According to r2SCAN, monoclinic Ag2 Ge1 Mg1 O4(010) surface (space group Pc, monoclinic) has a surface energy σ of 0.78 J/m2. According to HSE06, cubic ordered Cu₃Ta₀.₅Nb₀.₅Se₄ (space group F4̄3m, cubic) has a calculated band gap of 2.30 eV. According to r2SCAN, hexagonal vanadium monoselenide (space group P6₃/mmc, hexagonal) has a net spin moment of 0.00 μB/atom. According to Boltzmann equation in PET-OMat, on a structure that the potential relaxed and DFT didn't, monoclinic Ba2 Cu2 O10 Pt1 Sr1 Y2 (space group C2/m, monoclinic) (temperature: 300) (remark: without scattering by spins) has a lattice contribution to the thermal conductivity along b at 300 K (Boltzmann transport, ML interatomic potential) of 2.78 W/(m K) and a lattice thermal conductivity along [001] at 300 K obtained by solving the BTE with MLIP force constants of 2.58 W/(m K).